compound  case  functional  remark  result
bare W(110)  C atom (in C8H13Pt; bonded to 3 H and Pt) of reacted Pt(MeCp)Me3 (split into C8H13Pt (on W) and CH3 (on W)), coverage 0.88 per nm²  RPBE ΔSCF on r²SCAN+rVV10 geometries  not checked against measurements; other products may be lower  C 1s binding energy shift relative to C bonded to 3 H and Pt in gas-phase MeCpPtMe3, with the work function of the adsorbate-free surface added -1.23 eV
hydroxylated MgO(111) at a bridging OH density of 13.1 nm⁻²  reaction OH* + MeSO3H → O3SMe* + H2O (surface group's replacement), 0.91 nm² supercell  r²SCAN+rVV10  the saddle covers only a later part of the step; the saddle may be that of another motion  zero-point contribution to the forward activation energy, from the start of the path -0.01 eV; ZPE contribution to the saddle-point energy relative to the separated reactants 0.01 eV
amorphous InGaZnO4  O atom (bonded to 1 In, 1 Ga and 1 Zn; 1.76 Å from the defect) at interstitial H (charge +1; as a hydroxyl; nearest metals Ga at 2.5 Å, Zn at 2.5 Å, Zn at 2.5 Å, Zn at 2.6 Å and Ga at 3.0 Å)  HSE06 on r²SCAN geometries  such values missed their lab check; a learned potential made the glass  ¹⁷O QCC (C_Q) -3.43 MHz
clean Ru(0001)  tetrakis(dimethylamido)hafnium adsorbed on a full inhibitor layer of hexamethyldisilazane (bound by SiMe3(NHSiMe3) → Si2C6H18N* + ½ H2; 1.9 per nm²), surface cell area 1.57 nm²  optB88-vdW//r²SCAN+rVV10  not checked against measurements  non-dissociative adsorption energy (negative if bound) -0.83 eV
one Mg atom on a free-standing GaS monolayer missing one S atom from its upper face  adatom arriving from the upper side, at its relaxed position  r²SCAN+rVV10  this method missed its lab check  z coordinate relative to the sheet's mid-plane 2.92 Å
amorphous indium gallium zinc oxide with an atomic ratio of In:Ga:Zn = 4:1:1  O atom (bonded to 3 In and 1 Zn; 2.68 Å from the defect) at interstitial H (charge -1; as a hydroxyl; nearest metals In at 2.3 Å, Zn at 2.4 Å, In at 2.6 Å, In at 2.7 Å and In at 3.4 Å)  DFT-r2SCAN  not checked against measurements; a learned potential made the glass; it may ionize in a larger cell; metals trap two of the electrons, and in HSE06 such forms are almost never as stable as charge +1; includes a lasting rearrangement of the glass; without the cell's charged background, about 0.2 eV higher per unit of positive charge; with the core hole its sign may differ  initial-state contribution to the O 1s binding energy shift from the average over O atoms in the defect-free film 0.28 eV; initial-state ΔBE(O 1s) vs. the same atom without the defect 0.10 eV
gas-phase dissociation Sb(SiMe3)2⁺ → Sb(SiMe3) + SiMe3⁺  -  ωB97M-V//ωB97X-D3(BJ)  not checked against measurements; a ground state's spin is unsure  D(0 K) 1.53 eV
gas-phase ion-pair process e⁻ + Re(OH)4 → Re(OH)3⁺ + OH⁻ + e⁻  -  B2GP-PLYP-D3(BJ)//ωB97X-D3(BJ)  not checked against measurements; a ground state's spin is unsure  0 K thermochemical limit for the reaction 9.20 eV
a free-standing (-111) film of 5 cation layers cut from monoclinic (P21/c) Hf0.5Zr0.5O2  Hf and Zr in alternate planes, with 5 H2O taken up on each face per 44 Å² cell  r²SCAN+rVV10  not checked against measurements; some molecules are loosely bound and turn easily; sensitive to the arrangement of H  average bond length in cation layer 1 from the surface with the higher vacuum level 2.141 Å; average bond length in cation layer 2 from the surface with the higher vacuum level 2.133 Å; average bond length in cation layer 3 from the surface with the higher vacuum level 2.134 Å; average bond length in cation layer 4 from the surface with the higher vacuum level 2.133 Å; average bond length in cation layer 5 from the surface with the higher vacuum level 2.144 Å
SiHF2* → SiF2* + H* step on ruthenium/silicon-terminated CsCl-type RuSi(110)  -  harmonic transition-state theory on RPBE//rev-vdW-DF2  -  200 °C forward rate constant, log10(k/s⁻¹) 8.6; 300 °C forward rate constant, log10(k/s⁻¹) 9.5; 400 °C forward rate constant, log10(k/s⁻¹) 10.1; log10 kb (s⁻¹ per site, unit coverages) at 300 °C 10.5
F on O's site in amorphous In-Ga oxide (In:Ga = 3:1)  at an O site originally bonded to Ga at 2.01 Å, In at 2.07 Å, In at 2.08 Å, In at 2.28 Å  DFT-HSE06  a learned potential made the glass; not checked against measurements; one site in one model  energy change on filling the oxygen vacancy from ½F2 (charge 0 before and +1 after, Fermi level at the conduction band edge, negative if favourable) -3.97 eV; energy change on filling the oxygen vacancy from ½F2 (charge +2 before and +1 after, Fermi level at the conduction band edge, negative if favourable) -3.37 eV
the intermediate in the aqueous cleavage of the Si-O bond of Si(CH3)(OH)2-OSiH3 (a cluster model of a low-k organosilicate) by HF2⁻  3 further explicit waters, etchant at 1 mol/L, associative path; at this point: adduct  ωB97M-V/SMD//B3LYP-D4  -  Si–O(leaving group) Wiberg bond index 0.43; central Si atomic charge (IAO) 1.82 e; partial charge on the leaving oxygen from intrinsic atomic orbital analysis -0.95 e; Wiberg bond order of the new Si–F bond 0.48
amorphous Ga-Zn-O with Ga:Zn = 2:1  H atom (neighbours Zn at 1.68 Å (which has 3 O); nearest O at 2.55 and 2.87 Å) with the most spin in its sphere at interstitial H (charge 0; as H on metal; nearest metals Zn at 1.7 Å, Zn at 2.8 Å, Ga at 3.2 Å, Ga at 3.3 Å and Ga at 3.4 Å)  LAK on r²SCAN geometries  a learned potential made the glass; this form is never the stable one in HSE06  Ns↑ − Ns↓ in the atom's PAW sphere 0.251 electrons
dimethylaluminium chloride adsorbed on adsorbate-free Cu2O(111)  coverage 0.81 × 10¹⁴ cm⁻², molecular state  r²SCAN+rVV10  the surface is metastable, as it has a lower form; at best metastable, as a reacted form is lower in r2SCAN+rVV10  E_def(surface) 1.25 eV; ΔE_def of the adsorbate 1.32 eV; interaction energy (E_int) of the distorted fragments, adsorbate and surface -5.38 eV; E_ads,nl (nonlocal dispersion part of the adsorption energy) -0.39 eV
zincblende AlN with 12.5% Si and 4.17% charge-compensating vacancies on the cation sublattice  zero stress, one Al40Si6N48 special quasirandom structure (SQS)  DFT-r2SCAN  the same calculation in HSE06 missed its lab check  theoretical E_gap (counting any defect levels) 2.40 eV
gaseous Ni(OH)⁻  triplet, anion of: hydroxonickel  ωB97X-D3(BJ)  a ground state's spin is unsure  zero-point energy 0.308 eV
zinc blende AlN with Ca on 12.5% of the cation sites and Ti on 12.5% of the cation sites  stress-free, one quasi-random Al36Ca6Ti6N48 cell  r²SCAN+rVV10  not checked against measurements  ΔE vs. wurtzite (B4) 60.0 meV per formula unit
gas-phase bond fission of WF5 yielding WF4 + F  -  PBE0-D3(BJ)//ωB97X-D3(BJ)  not checked against measurements  BDE(0 K) 4.69 eV
splitting of CHC(O)CCO* into co-products CHC(C)O* and CO* on the (211) face of iridium  -  optB88-vdW//rev-vdW-DF2  the same calculation in rev-vdW-DF2 missed its lab check  activation energy (Ea) relative to the adsorbed reactant state 0.46 eV
dissociative ionization of gaseous Ti(SiCl3)Cl3 by electron impact to give TiCl3 + SiCl3⁺ + 2 e⁻  -  ωB97M-V//ωB97X-D3(BJ)  not checked against measurements  0 K thermochemical limit for the reaction 9.41 eV
In2O3(111) (bixbyite, hydroxylated, bridging OH: 3.4 nm⁻²)  Cl atom (in Cl3Hf; bonded to Hf; one of 3 alike) of the adsorbed product of the step O-H* + HfCl4 → O-HfCl3* + HCl, coverage = 0.56/nm2  r²SCAN+rVV10  the product may have lower forms  chlorine–hafnium bond length 2.35 Å; height relative to the topmost heavy atom of the surface before adsorption 2.5 Å
Hf0.25Zr0.75O2:Ge (Pca2₁, Ge on 6.25% of cation sites)  no applied stress, random alloy modelled by one Zr23Hf7Ge2O64 SQS, single-domain, axis convention: 1 the longest axis, 3 parallel to P on the fluorite-referenced branch  DFT (LDA)  not checked against measurements  stiffness coefficient C11 354 GPa; stiffness coefficient C22 387 GPa; stiffness coefficient C33 386 GPa; stiffness coefficient C23 137 GPa; stiffness coefficient C13 118 GPa; stiffness coefficient C12 143 GPa
clean GaN(10-10) surface  neutral O atom on N's site, 1.32 nm² supercell  r²SCAN+rVV10  the reference has a trapped carrier, so it depends on that one's depth  mean O–host bond length with O in the top atomic layer 1.90 Å; ⟨d(O–host)⟩ for O in atomic layer 2 2.03 Å; mean length of the O atom's bonds to the host (in the fourth atomic layer) 2.02 Å; mean distance from oxygen in the sixth atomic layer to its bonded host neighbours 2.02 Å
gaseous SbF2  name: antimony difluoride  binary-encounter-Bethe (BEB) theory on Hartree-Fock orbitals with an ωB97M-V threshold  not checked against measurements  maximum total electron ionization cross section σ_max 5.52 Å²; electron energy at the ionization cross section maximum 89 eV
self-trapped holes (a peroxide at charge +2) in amorphous Ga-Zn oxide (Ga:Zn = 1:5)  on atoms within a few Å of an O site at the top of the valence band, originally bonded to Zn at 1.89 Å, Zn at 1.90 Å, Zn at 1.92 Å  HISS  a learned potential made the glass; not checked against measurements, and a related check on crystals missed; a single hole may be bound too weakly; one site in one model  effective U of the defect -0.47 eV
the gas-phase dissociative electron attachment e⁻ + MePO3H2 → CH3P(O)OH + OH⁻  parent molecule: methylphosphonic acid  ωB97M-V//ωB97X-D3(BJ)  not checked against measurements  0 K thermochemical limit for the reaction 3.42 eV
Si0.5Ge0.5(100)-(2×1):Cl (one Cl per dimer atom)  etch step (*Ge)2(*GeCl)SiCl + HCl(g) → (*Ge)(*GeCl)SiCl2 + *GeH (HCl breaking the Si-Ge back bond), Si center, neighbors before reaction Cl (2.04 Å), Ge (2.38 Å), Ge (2.39 Å) and Ge (2.46 Å), scission of the 2.38 Å bond, 1.22 nm² cell  transition-state theory on HSE06-D3(BJ)//r²SCAN+rVV10 with a ωB97M-V cluster correction  r2SCAN+rVV10 missed its lab check on barriers; one random arrangement of the alloy  log10(r/s⁻¹) for barrier crossing per vacant site from the gas at 1 Torr and 25 °C -25.8; log10(r/s⁻¹) for barrier crossing per vacant site from the gas at 1 Torr and 250 °C -13.6; log10(r/s⁻¹) for barrier crossing per vacant site from the gas at 1 Torr and 600 °C -6.9; common logarithm of the rate coefficient in s⁻¹ for crossing the barrier from the adsorbed state at 25 °C -19.5; common logarithm of the rate coefficient in s⁻¹ for crossing the barrier from the adsorbed state at 250 °C -6.4
amorphous In-Ga-Zn oxide (In:Ga:Zn = 3:1:2)  In atom (bonded to 6 O at 2.06 to 2.58 Å), defect-free, quenched sample 7  r²SCAN with semicore states  such values missed their lab check, which had only other elements; a learned potential made the glass; the sign means little, as η is near 1  indium-115 quadrupolar coupling C_Q 316 MHz
dissociation of adsorbed Al(CH3)2ClI into Al(CH3)2I* and Cl* on Al-terminated θ-CuAl2(001)  -  harmonic transition-state theory on rev-vdW-DF2  this method missed its lab check on barriers; a lower path, on which other bonds change too, may exist  200 °C forward rate constant, log10(k/s⁻¹) 6.0; 300 °C forward rate constant, log10(k/s⁻¹) 7.1; 400 °C forward rate constant, log10(k/s⁻¹) 7.9; log10 kb (s⁻¹ per site, unit coverages) at 300 °C 6.4
clean Cu(111)  reaction MoCl4* → MoCl3* + Cl* (further dissociation; following MoCl5 → MoCl4* + Cl*; the grafted Mo is bonded to three Cu of the surface), 0.88 nm² supercell  transition-state theory on rev-vdW-DF2//r²SCAN+rVV10  not checked against measurements; a lower path may exist; the saddle may be that of another motion  decadic logarithm of the kinetic constant for passing over the barrier, k in s⁻¹, at 100 °C 6.7; decadic logarithm of the kinetic constant for passing over the barrier, k in s⁻¹, at 200 °C 8.1; decadic logarithm of the kinetic constant for passing over the barrier, k in s⁻¹, at 300 °C 8.9; decadic logarithm of the kinetic constant for passing over the barrier, k in s⁻¹, at 400 °C 9.5
HfO2:Ba (3.12 cat%) in the monoclinic P21/c phase with compensating V_O on 1.56% of sites  on a (001) polar-phase template at -3% epitaxial strain, in its own energetically favored orientation, one Hf31BaO63 quasirandom configuration  DFT (LDA)  not checked against measurements  energy difference from the polar Pca2_1 film, E − E_film(Pca2_1) -24.0 meV per formula unit
gas-phase reaction Ta(N(CH3)2)5 → Ta(N(CH3)2)4 + N(CH3)2  -  r²SCAN+rVV10//PBE0-D3(BJ)  not checked against measurements  ΔH_rxn at 298 K 276.9 kJ mol⁻¹